Simulation summary

* the transition state of the gas-phase protolysis WH2Cp2 + PH3 → WH2(PH2)Cp + CpH, singlet path, step 1 of 2: ωB97X-D3(BJ) d(W–C) for the bond broken by the reaction 2.22 angstrom, MBO of the W–C bond that breaks in the reaction 1.66, d(H–P) for the bond broken by the reaction 1.82 angstrom, MBO of the H–P bond that breaks in the reaction 0.31, tungsten–phosphorus distance for the bond that the reaction forms 2.50 angstrom, Mayer bond index of the W-P bond that the reaction creates 0.87